Compound; Space group; Functional; Calculated minimum direct band gap [eV]; Calculated band-gap energy (incl. SOC) [eV]; ρ [g/cm3]; Formation energy with respect to competing phases [meV/atom]
AcCrS₃; Pnma; HSE06; 2.01; 1.99; 5.79; 20